{"compound": "W2Fe5SiB2", "space_group": "P4/mbm", "method": "r2SCAN", "formation energy per atom [eV atom⁻¹]": -0.16}
{"compound": "FrCu₂Cl₆", "space_group": "C2/m", "method": "r²SCAN+rVV10", "formation energy per atom [eV atom⁻¹]": -1.09}